First-principles data

pre-reaction complex of the gas-phase insertion ZrCl4 + SiF2 → Zr(SiClF2)Cl3, singlet by PW6B95-D3(BJ)//ωB97X-D3(BJ) (remark: not checked against measurements) => enthalpy at 298 K relative to the separated reactants -37.0 kJ/mol
interstitial O in amorphous In-Ga-Zn oxide (In:Ga:Zn = 1:3:2), mean over sites, Fermi level at the conduction band minimum, against ½O2 by HSE (remark: a learned potential made the glass; not checked against measurements, and a related check on crystals missed) => formation energy (charge 0) 1.02 eV, formation energy (charge -2) -1.54 eV
BF3 on clean NiSi(010) (Pnma setting, b the shortest axis), coverage 0.89 per nm², intact by rev-vdW-DF2 (remark: not checked against measurements; the thin slab distorts; the surface is metastable, as it has a lower form; at best metastable, as a reacted form is lower in r2SCAN+rVV10) => adsorption energy (negative if bound) -0.19 eV
α-Al2O3 (space group #167), vacancy-N pair (VAl–NO), charge -1, spin 1/2, about C1 symmetry, nucleus: Al with 5 O at 1.82 to 2.02 Å and 1 N at 2.00 Å, 2.0 Å from the atom with the most spin by r²SCAN on HSE06 geometries => quadrupole coupling eQVzz/h of ²⁷Al 3.19 MHz, net spin on the atom (in its Voronoi cell) -0.002 electrons
amorphous indium gallium zinc oxide with an atomic ratio of In:Ga:Zn = 3:1:2, O atom (bonded to 2 In, 1 Ga and 1 Zn at 1.84 to 2.36 Å), defect-free, quenched sample 2 by r²SCAN (remark: such values missed their lab check; a learned potential made the glass) => quadrupole coupling C_Q of ¹⁷O 3.27 MHz, field-gradient asymmetry η 0.64
trimethylsilylated α-cristobalite SiO2(101) with 2.4 OSiMe3 and 2.4 OH per nm², etch step (*O)Si(CH3)3 + H2O(g) → (*O)Si(CH3)2(OH) + CH4(g) (H2O replacing CH3), 1.63 nm² cell by r²SCAN+rVV10 => length of the new Si-O bond in the product 1.65 Å
RuAl (space group #221), free-standing 0.78 nm thick (111) film, 9 atomic layers, both faces Al-terminated, with 6.5 N atoms/nm² adsorbed in an ordered layer on the top face, 300 K, current along [1-21] by PBEsol on rescaled r²SCAN geometries (remark: not checked against measurements) => ballistic conductance per width 4.44 G₀/nm, ballistic conductance per cross-sectional area 0.445 ×10¹⁵ S/m², ratio to the bulk's ballistic conductance per area 0.324, ratio to the bulk's conductivity (at the same constant relaxation time) 0.163, ratio to the clean film's ballistic conductance (along the same crystal direction) 0.832
a-InGaO (In:Ga = 1:1), Ga atom (neighbours O at 1.81, 1.82, 1.87 and 1.93 Å; nearest metal Ga at 2.91 Å; 3.95 Å from the defect) at an O vacancy (charge +2; the missing O was bonded to 4 In; nearest metals In at 2.1 Å, In at 2.2 Å, In at 2.5 Å, In at 2.7 Å and Ga at 3.7 Å) by LAK on r²SCAN geometries (remark: such values missed their lab check; a learned potential made the glass; the sign means little, as η is near 1) => quadrupole coupling C_Q of ⁷¹Ga 14.5 MHz, field-gradient asymmetry η 0.90